crystal	space group	system	functional	result
Hf2Ta3	-	slab cut parallel to the (001) plane, about 9 Å thick ({433} on the underlying cubic axes), with Zr for the outermost Hf	PBEsol	work function 3.35 eV
ordered Mg0.75Zn0.25La	P4/mmm, tetragonal	neutral V_La center (14-fold site), 32-atom cell, from the pure elements	r2SCAN	formation energy 1.77 eV
Sb4O5Br2	P21/c, monoclinic	neutral V_Sb center (3-fold site), 44-atom cell	r2SCAN	mean outward shift of the defect site's first shell of neighbours 0.088 Å; largest shift of a host atom 1.173 Å
Sr2Pd3CuZn4	P-4m2, tetragonal	-	r2SCAN	lattice constant a 4.327 Å; lattice constant c 10.39 Å